Simulation summary

According to BEEF-vdW, Ba6As4BiSb [P31m] has a ΔEf of -1.04 eV atom⁻¹.